First-principles data

Ga₂Al₂NP₃ [Pm]
functional: PBEsol+D3
remark: doubtful
mh* (harmonic average over directions): 0.304 m_e

yttrium scandium gallium nitride (YSc₂Ga₂N₅) [Imm2], -0.8% uniaxial strain parallel to [001]
functional: DFT (LDA)
mh* (harmonic average over directions): 0.413 m_e
E_strained − E_unstrained: 0.738 meV per atom
σ (uniaxial, tension positive): -2.736 GPa

Al₆Se₅S, two-dimensional (2D) nanosheet
functional: GLLB-SC
remark: doubtful
mh* (harmonic average over directions): 3.161 m_e

KHfPBr2 [P-6m2]
functional: PW91
mh* (harmonic average over directions): 1.217 m_e
arithmetic mean of the Voigt and Reuss shear moduli: 8.76 GPa
Young's modulus (Voigt–Reuss–Hill average): 24.50 GPa
elastic stiffness coefficient c11: 57.82 GPa
elastic stiffness coefficient c12: 54.55 GPa

yttrium aluminum nitride (YAlN₂) [P3m1]
functional: DFT (PBE)
mh* (harmonic average over directions): 2.150 m_e

cadmium fluoride (CdF₂) [P4₂/mnm]
functional: PW91
remark: doubtful
mh* (harmonic average over directions): 2.774 m_e

ordered Si₀.₅Ge₂.₅N₄ [Cc], -1.6% equibiaxial strain in (001)
functional: DFT (PBE)
remark: doubtful
mh* (harmonic average over directions): 1.708 m_e

InGaSe2 [P-6m2]
functional: r2SCAN+D3(BJ)
mh* (harmonic average over directions): 0.303 m_e

GaAl3B2As6 [Cm], -0.5% biaxial strain in the (001) plane
functional: DFT (LDA)
mh* (harmonic average over directions): 0.195 m_e

Sc2H3Br3 [R32]
functional: r2SCAN+D3(BJ)
mh* (harmonic average over directions): 0.524 m_e

hafnium tungsten oxide (HfWO₅) [C2], +1.2% equibiaxial strain in (100)
functional: DFT (r2SCAN)
remark: doubtful
mh* (harmonic average over directions): 3.174 m_e

Ga₃P₂As [P3m1], shear strain of +3% between the [112̄0] and [0001] directions
functional: PBE+D3(BJ)
mh* (harmonic average over directions): 0.183 m_e